{"formula": "Cs₂TeCl₄Br₂", "sg": "I4/mmm", "xc": "HISS", "theoretical lowest direct bandgap [eV]": 3.632, "hole eff. mass (directional harmonic avg.) [m_0]": 1.391, "VRH shear modulus G [GPa]": 5.07, "Young's modulus (Voigt–Reuss–Hill average) [GPa]": 12.75, "second-order elastic constant C11 [GPa]": 16.56, "second-order elastic constant C12 [GPa]": 4.58}
{"formula": "Cd₃Ba₃SbAs₂H₃", "sg": "R3", "xc": "hybrid DFT (HSE06)", "theoretical lowest direct bandgap [eV]": 1.721}
{"formula": "In4BP5", "sg": "I-4m2", "xc": "DFT-PBEsol", "theoretical lowest direct bandgap [eV]": 0.170}
{"formula": "Hf2SnS3Se3", "sg": "P3m1", "xc": "HISS", "theoretical lowest direct bandgap [eV]": 2.085}